Simulation summary

We ran r2SCAN on rhombohedral Cr3Mg2S8Ti (space group R-3m) and found that its shear modulus is 30.4 GPa, its tensile modulus is 81.7 GPa, its Poisson's ratio ν is 0.34, its calculated density is 3.15 g/cm3, its bulk modulus of elasticity is 86.6 GPa and its universal anisotropy factor A_U is 1.1.

When hexagonal Co5Si3Zr (space group P63/m) is calculated with r2SCAN, the shear modulus is 105 GPa, the tensile modulus is 271 GPa, the Poisson's ratio ν is 0.29, the calculated density is 7.22 g/cm3, the bulk modulus of elasticity is 211 GPa and the universal anisotropy factor A_U is 0.25.

We ran r2SCAN+U on rhombohedral CrNi2O24P6Ti3 (space group R3) and found that its shear modulus is 65.5 GPa, its tensile modulus is 171 GPa, its Poisson's ratio ν is 0.30, its calculated density is 3.41 g/cm3, its bulk modulus of elasticity is 144 GPa and its universal anisotropy factor A_U is 0.07.

When monoclinic In3Se2Te2 (space group C2/m) is calculated with r2SCAN+rVV10, the shear modulus is 24.3 GPa, the tensile modulus is 62.0 GPa, the Poisson's ratio ν is 0.27, the calculated density is 6.47 g/cm3, the bulk modulus of elasticity is 45.7 GPa and the universal anisotropy factor A_U is 0.45.